Computed values

According to r2SCAN+rVV10, the reaction Ge2H6(g) → Ge2H5* + H* (dissociative adsorption) at two bonded surface atoms (bare Si and bare Si) on otherwise H-covered Si(110) (1.25 nm² cell) (remark: other bonds change too; the product isn't quite the equation's) has a ZPE(product) − ZPE(separated reactants) of 0.01 eV.

At the r2SCAN+rVV10 level, the reaction Br* + H* → HBr(g) (recombinative desorption) at facing atoms of two dimer rows (Ge-Br and Ge-H) on otherwise H-terminated Si(001)-(2×1) (2.36 nm² slab cell) (remark: a state with two lone dangling bonds may have a lower, spin-polarized form) shows a ZPE(separated products) − ZPE(initial state) of -0.07 eV.